First-principles data

compound	system	theory	remark	result
a free-standing (011) film of 8 cation layers cut from polar orthorhombic (Pca21) ZrO2	polar axis c, with 1 × (NH2⁻ added on the positive face and H⁺ added on the negative face) per 38 Å² cell	PBEsol on r2SCAN+rVV10 geometries	not checked against measurements; rough, as the bare film leaves this phase	reaction energy relative to the bare film per pair of charges added to the surfaces, with uptake of NH3 (negative if favorable) 0.020 eV
SrF2(111)	reaction Sr(OCH3)* + F* → Sr vacancy + SrF(OCH3)(g) at a top Sr atom (originally bonded to 7 F), 1.29 nm² cell	ωB97M-V//r2SCAN+rVV10	not checked against measurements	energy change on desorption of the etch product 6.70 eV